Q: What does ωB97M-V//r2SCAN+rVV10 give for Si(100)-(2×1) with one H on each dimer atom and adsorbed PCl₃ (coverage 0.85 per nm², reacted: split into PCl2 (on Si) and Cl (on Si), 1 P-Cl bond opened) (remark: not checked against measurements; other products may be lower)?
A: The energy of reactive adsorption from the gas phase, negative for exothermic adsorption is -1.17 eV.